DFT results

Within r2SCAN ΔSCF on r2SCAN+rVV10 geometries, a surface W atom (bonded to H and 10 W, and to C of the adsorbate; level with the adsorbate-free surface's top heavy atom; one of 3 alike) beside reacted AlEt3 (split into C2H5Al (on W) and 2 × C2H5 (on W)) on pristine tungsten (110) substrate (at a coverage of 0.88/nm²) (remark: its lab check passed, but had no case like this; other products may be lower) is found to have a W 4f7/2 core-level binding energy relative to E_F (calibrated against one experimental peak) of 31.26 eV, a W 4f7/2 core-level shift with respect to the substrate line of -0.13 eV, a W 4f7/2 BE shift from the substrate line (initial-state part only) of 0.04 eV and a final-state (screening) contribution to the W 4f7/2 binding energy shift from the substrate line of -0.17 eV.